Simulation summary

LDA predicts that ScIn4AlN6 (space group Pm) (remark: doubtful: it includes the strain energy of another functional's geometry) has an energy of mixing from Sc5AlN6 and In5AlN6 in the P2/m structure of 26.50 meV/atom.